First-principles data

Q: What does HSE03 give for ZrSiGeO6 (space group P2) (remark: doubtful: it includes the strain energy of another functional's geometry)?
A: The mixing energy relative to ZrSi2O6 and ZrGe2O6 in the C222 structure is 3.787 meV atom⁻¹.